Simulation summary

| Formula | Case | Method | Remark | Result |
|---|---|---|---|---|
| oxygen vacancy in TaN(001)/amorphous Al<sub>2</sub>O<sub>3</sub>/TaN(001) capacitor stack with 4.8 nm⁻² of additional oxygen | interface 2, a-Al<sub>2</sub>O<sub>3</sub> side, 3.7 Å from the electrode's surface plane, site bonded to 3 Al, 8.0×10¹³ /cm² | LAK | one site in one model; includes a wider rearrangement of the stack; not checked against measurements | formation energy with the electron reservoir at the electrode Fermi level and O<sub>2</sub> molecules as the atomic reservoir 6.40 eV; oxygen scavenging energy of this site, with the O ending as an interstitial in the electrode interior (negative = favorable) 4.94 eV; energy cost of taking O from this site to the nearer interface (negative = energy gain) 3.27 eV |
| gaseous Mo(NtBu)H2⁺ | doublet, cation of: (tert-butylimido)dihydridomolybdenum | ωB97X-D3(BJ) | - | Mo–N distance 1.644 Å; centre-to-ligand Mo–H distance 1.662 Å; θ(H–Mo–H) 95 degrees; ∠H–Mo–N 92 degrees |